Q: What does r2SCAN+rVV10 give for a neutral Mg-site vacancy in Cu2 Mg1 (space group P6_3/mmc, #194) (36-atom cell, Cu-rich) (remark: doubtful)?
A: The E_form is 1.60 eV.

Task: estimate the HSE06 result for a (10-10)-oriented Ga3 Ni1 Si2 Y3 surface (space group P-62m, #189) (17.6 Å film).
Answer: work function φ 3.03 eV

Task: estimate the BEEF-vdW result for a (100)-oriented Mg3 Mn1 O4 surface (space group I4/mmm, #139) (6.4 Å film) (remark: not the ground state; doubtful: it includes the strain energy of another functional's geometry).
Answer: E_surf 0.78 J/m^2

Task: estimate the revTPSS result for SrCaMg8Ge6 (space group I4/mmm).
Answer: density of states within about 0.4 eV of the Fermi energy 0.204 states/eV per atom

Q: What does BEEF-vdW give for As1 Pd2 Pt1 Sr1 (space group C2/m, #12)?
A: The density of states within about 0.4 eV of the Fermi energy is 0.466 states/eV per atom.

Q: What does PBEsol give for ZrRh2 (space group Pnma)?
A: The cell volume per atom is 15.7 Å^3/atom.

Task: estimate the SCAN+rVV10 result for a (010)-oriented Ca2 Sr1 Te3 surface (space group Immm, #71) (12.8 Å film) (remark: doubtful: it includes the strain energy of another functional's geometry).
Answer: E_surf 0.41 J/m^2

Q: What does PBEsol give for Mg2 S1 Se4 Zn3 (space group R3m, #160)?
A: The incompressibility is 59 GPa.

Task: estimate the WC result for a (100)-oriented N4 Sc4 Ti1 surface (space group I4/m, #87) (13.9 Å film).
Answer: work function φ 2.17 eV

Q: What does HSEsol+SOC give for a (110)-oriented Al2 Nb1 Pt3 surface (space group P4/mmm, #123) (8.0 Å film)?
A: The work function φ is 4.77 eV.

Q: What does PET-MAD-S 1.6 (machine-learned potential) give for the (10-11) surface of Ti3Al (space group P63/mmc) (10.1 Å film)?
A: The E_surf is 2.40 J/m^2.

Q: What does HSEsol give for C1 Ge7 Si8 (space group Pm, #6)?
A: The density of states within about 0.4 eV of the Fermi energy is 0.038 states/eV per atom.

Q: What does optB86b-vdW give for the (010) surface of Sr2CaAu (space group Pnma) (20.6 Å film)?
A: The density of states within about 0.2 eV of the Fermi energy is 0.917 states/eV per atom.

Q: What does SevenNet-0 (machine-learned potential) give for Ge3 Os4 Si1 (space group R3, #146)?
A: The S-wave velocity of the polycrystalline material is 1.257 km s⁻¹ and the Debye temperature (elastic) is 174.5 K.

Q: What does PBEsol give for a neutral Mo-site vacancy in Al1 C1 Mo1 Ti1 (space group P6_3mc, #186) (32-atom cell)?
A: The density of states within about 0.4 eV of the Fermi energy is 0.446 states/eV per atom.

Q: What does AM05 give for La1 Ni1 O4 Sr1 (space group I4mm, #107)?
A: The total magnetic moment per atom is 0.03 μB/atom.